Calculated properties

Task: estimate the r2SCAN meta-GGA result for the O_{i}-N_{Ge} complex in alpha-Ge (at the measured lattice, charge +1) (remark: such values missed their lab check; one k-point can split like atoms by about 0.3 eV).
Answer: initial-state Ge 2p binding-energy shift from the perfect crystal (one atom 1.4 Å from the defect's centre) 0.71 eV, initial-state Ge 2p binding-energy shift from the perfect crystal (mean over 2 atoms 2.4 Å from the defect's centre) 1.11 eV, initial-state Ge 2p binding-energy shift from the perfect crystal (one atom 3.1 Å from the defect's centre) 0.11 eV, initial-state Ge 2p binding-energy shift from the perfect crystal (one atom 3.3 Å from the defect's centre) 0.87 eV, initial-state Ge 2p binding-energy shift from the perfect crystal (mean over 2 atoms 3.5 Å from the defect's centre, the lower in value of 2 sorts there) 0.23 eV and initial-state Ge 2p binding-energy shift from the perfect crystal (mean over 2 atoms 3.5 Å from the defect's centre, the higher in value of 2 sorts there) 0.31 eV